Computed values

A surface Ru atom (bonded to 6 Al and 4 Ru, and to 2 Si of the adsorbate; 0.1 Å above the adsorbate-free surface's top heavy atom) beside reacted Si2Cl6 (split into Cl3Si2 (on Ru) and 3 × Cl (on Al and Ru)) on clean RuAl(110) surface (coverage = 1.00/nm2) was studied in RPBE ΔSCF on r2SCAN+rVV10 geometries (remark: its lab check passed, but had no case like this; other products may be lower), where its binding energy offset of the ruthenium 3d5/2 photoemission peak from the substrate's own peak equals 0.64 eV.